DFT results

An O atom (bonded to 1 In, 1 Ga and 2 Zn at 1.89 to 2.41 Å) in reduced-density amorphous InGaZnO₄ (ρ = 4.75 g cm⁻³) (sample 6, generated by quenching, no defect introduced) was studied in HSE06 on r²SCAN geometries (remark: such values missed their lab check; a learned potential made the glass), where its C_Q(¹⁷O) equals -2.91 MHz.